A Ti$_{Zr}$-F$_{O}$ pair in monoclinic zirconium(IV) oxide in P2$_1$/c (charge 0, spin 1/2, on the O site with 3 Zr at a mean 2.09 Å, about C1 symmetry, nucleus: Zr with 7 O at 2.07 to 2.26 Å, 3.41 Å from the atom with the most spin) was studied in r2SCAN on HSE06 geometries (remark: hardly checked against measurements for such a metal; the isotropic part is numerically unsure by about 3 MHz; the isotropic part lacks core polarization; in a test radical the isotropic part was over 25% off the all-electron value), where its isotropic hyperfine parameter a for zirconium-91 equals -3.31 MHz.